Computed values

## Ru2CuAl in Fm-3m
PBEsol results
density of states within about 0.2 eV of the Fermi level: 1.192 states/eV per atom
mean Fermi velocity: 3.624 10⁵ m/s
shear modulus (Hill average): 101.3 GPa
Young's modulus (Hill average): 264.9 GPa
Poisson's ratio (Hill average): 0.308
longitudinal speed of sound in a polycrystal: 6.211 km/s

## cubic Ti-Nb-Mo compound TiNbMo4 in F-43m, No. 216
HSE06 results
remark: without LO-TO splitting
highest zone-center phonon frequency: 372 cm⁻¹

## monoclinic ScSb2S4Br in C2/m, No. 12
HSEsol results
calculated band gap: 1.87 eV

## ThCr2Si2-type SrCo2Si2 in I4/mmm, No. 139, biaxially strained by +1% in the (001) plane
PBEsol results
density of states within about 0.2 eV of the Fermi level: 0.529 states/eV per atom
energy relative to the unstrained cell: 2.199 meV/atom
mean in-plane stress, positive in tension: 2.004 GPa

## SnGe3 in R-3m, +2% uniaxial strain along [11-20]
SevenNet-l3i5 (machine-learned potential) results
volume: 26.7 Å³ per atom

## AlB4N3P2 in Cm
HSE06 results
volume: 8.9 Å³ per atom

## hexagonal silver aluminium diselenide in P6_3/mmc, No. 194
r2SCAN results
static dielectric constant: 10.0

## Sr2F2ClBr in P4mm
r2SCAN results
volume: 21.0 Å³ per atom